First-principles data

1. bare Cu(111) versus methylated amorphous SiO2 (a model of SiOCH), with 2.8 Si-CH3 and 1.4 OH per nm², initial uptake of bis(ethylcyclopentadienyl)ruthenium after the inhibitor pivalic acid (100 Pa; a full layer wherever it stays), precursor gas at 10 Pa: transition-state theory on r2SCAN+rVV10 (no better than guessing on published processes) (remark: this method missed its lab check on sticking probabilities; first steps on ideal surfaces, not a film's selectivity; one patch of a glass that a learned potential made; the limits are for a further step that takes 1 s or no time; the slab may have a lower form; this approach missed its lab check on selectivity; uptake on Cu(111) is rough; uptake on SiOCH may be too high) minimum log10 ratio of the uptake rate on Cu(111) to that on SiOCH at 150 °C -2.1, upper limit of log10 of the uptake rate on Cu(111) over that on SiOCH at 150 °C 1.9